Computed values

At the DD-r²SCANH with spin-orbit coupling level, rhombohedral Ag2PtCl6 (R-3, #148) shows a difference between the lowest direct and fundamental band gaps (E_dir − Eg) in DD-r2SCANH of 0.11 eV.
According to r²SCAN+U, monoclinic MgFe2TeCl4 (C2, #5) has a magnetization M of 0.0 μB/atom.